1. Co3AgCu2 (P3m1), (11-20) surface, 5.1 Å film: optB88-vdW density of states within about 0.2 eV of the Fermi energy 0.908 states/eV per atom, electron spin polarization in an energy window around EF -58.23 %, maximum site-projected spin moment 1.843 Bohr magnetons
2. Sc3AsS2 (P-3m1, No. 164): r2SCAN+SOC density of states within about 0.2 eV of the Fermi energy 0.447 states/eV per atom
3. Al3NbTi2 (Cmmm, No. 65): optB86b-vdW density of states within about 0.2 eV of the Fermi energy 0.699 states/eV per atom
4. AlB2-type vanadium diboride (P6/mmm, No. 191), S on the B site, 1 in 16: r²SCAN cell parameter a 3.020 Å, cell parameter along the c axis 3.075 Å, average distance from the impurity site to the 3 nearest atoms 1.862 Å, relative change in volume per atom 4.445 %
5. TiHfS2Se2 (C2/m, No. 12), neutral S monovacancy, 36-atom cell: r2SCAN+D3(BJ) mean outward displacement of first-shell atoms from the defect site 0.351 Å, largest host-atom relaxation distance 0.387 Å
6. BaPd2GaSb (P4/nmm), (100) surface, 6.9 Å film: r²SCAN E_vac − EF 3.41 eV
7. Mg4La5Ag (P4/mmm), In substituting for Ag, 1 in 4: r²SCAN substitution energy -0.68 eV
8. CsPH (P1, No. 1), K on the Cs site (10-fold site), 1 in 12: GGA-PBEsol substitution energy 0.22 eV
9. SnAu4Mg3 (Im-3m, No. 229): HISS density of states within about 0.4 eV of the Fermi energy 0.223 states/eV per atom
10. InFeZr2 (P4/mmm, No. 123), (110) facet, 6.7 Å film: r²SCAN (remark: doubtful) magnetic moment per atom 0.17 μ_B/atom
11. Zr4I4BrCl3 (P1, No. 1): r2SCAN+D3(BJ) hole conductivity effective mass (directional harmonic mean) 1.100 mₑ, G_VRH 15.01 GPa, polycrystalline Young's modulus (Hill) 37.48 GPa, mixing energy relative to ZrICl and ZrIBr in the Cm structure 1.211 meV atom⁻¹, ν_VRH 0.248
12. IrRuZrSc (F-43m, No. 216), Hf on the Sc site, 1 in 8: r2SCAN+SOC density of states within about 0.4 eV of the Fermi energy 0.407 states/eV per atom
13. LaScTl2Se4 (P2/m), neutral Sc vacancy, 32-atom cell, from the pure elements: r²SCAN (remark: doubtful: the cell, or its vacuum, may be too small for this result) E_form 6.84 eV
14. NiRh8 (I4/mmm, No. 139), (001) facet, 7.5 Å film: HISS (remark: doubtful: it includes the strain energy of another functional's geometry) E_surf 2.78 J/m²
15. Ag3Mg (C2/m, No. 12), neutral Ag monovacancy (site 1 of 3), 32-atom cell: r2SCAN+SOC density of states within about 0.4 eV of the Fermi energy 0.256 states/eV per atom
16. Zn6SeTe5 (Pm, No. 6), neutral Zn-on-Te antisite defect (site 2 of 5), 24-atom cell, from the pure elements: r²SCAN E_form 3.63 eV
17. VAl2O5 (Cmcm, No. 63), (001) facet, 14.3 Å film: r²SCAN E_vac − EF 5.70 eV
18. GaIn6Mg5 (Immm, No. 71), (001) facet, 13.5 Å film: N12 theoretical band gap Eg 0.00 eV
19. RuMo8 (I4/mmm, No. 139), (110) facet, 19.8 Å film: HISS E_vac − EF 4.89 eV
20. Ga2PtRh3 (P2/m, No. 10), neutral Rh-on-Ga antisite defect, 24-atom cell, from the pure elements: PET-OMat-S (machine-learned potential) E_form 1.70 eV
21. SrLa2O4 (Fd-3m), S substituting for O, 1 in 16: GGA-PBEsol theoretical max. energy gap near EF 3.346 eV, theoretical energy gap between occupied and unoccupied states 3.346 eV
22. Hf4Ti4Ni3Pd (Pm): r²SCAN average volume per atom 16.9 Å³ per atom
23. hexagonal hafnium diboride, Ti on the Hf site, 1 in 8: HSE06 density of states within about 0.4 eV of the Fermi energy 0.094 states/eV per atom
24. Al9CoMoNb (P312, No. 149), neutral Nb-on-Al antisite defect (site 1 of 4), 36-atom cell: GGA-PBEsol (remark: doubtful) total spin magnetic moment of the cell 0.850 Bohr magnetons
25. PdCs2H4 (P42/mnm, No. 136), neutral H self-interstitial, 28-atom cell: r²SCAN total spin magnetic moment of the cell 1 Bohr magnetons, maximum site-projected spin moment 0.336 Bohr magnetons
26. BiBa2I (R-3m, No. 166), (11-20) facet, 12.6 Å film: r²SCAN EA 2.38 eV
27. Cd2Nb2Ta (I4/mmm, No. 139): GGA-PBEsol average volume per atom 18.7 Å³ per atom
28. TiHf2Si2 (C2/m, No. 12): HSE06 density of states within about 0.4 eV of the Fermi energy 0.437 states/eV per atom
29. Ta5HfC6 (P4/mmm, No. 123), neutral C monovacancy (site 2 of 4), 48-atom cell: BEEF-vdW density of states within about 0.4 eV of the Fermi energy 0.310 states/eV per atom
30. cubic niobium-tin: LDA density of states within about 0.4 eV of the Fermi energy 1.204 states/eV per atom
31. Ag2BaSiSe2Te2 (Fmm2, No. 42), Cl on the Se site, 1 in 8: GGA-PBEsol (remark: doubtful) substitution energy -0.03 eV
32. GeAs2Te4 (R-3m, No. 166), Fe on the Ge site, 14.3% Fe: rVV10 total spin magnetic moment of the cell 4 Bohr magnetons, maximum site-projected spin moment 3.093 Bohr magnetons